Compound & Space group & System & Functional & Remark & Electronic DOS in a window of about ±0.2 eV centered on the Fermi energy [states/eV per atom] \\
\hline
Pt2SbAs & P-6m2 & +1% biaxial strain in the (0001) plane & GGA-PBE & doubtful: the average over energy may be far from the value at the Fermi level itself, and can even change the other way & 0.468 \\
ScReC$_2$ & #194 & - & BLYP & - & 0.059 \\